compound	space group	method	magnetic moment per atom [μB per atom]
BaMg<sub>4</sub>GeSi<sub>2</sub>	P4/mmm, #123	r²SCAN	0.00